First-principles data

α-PbO (P4/nmm) was studied in GLLB-SC (remark: doubtful), where its direction-averaged hole mass m$_{h}$ (harmonic mean) equals 2.953 m0.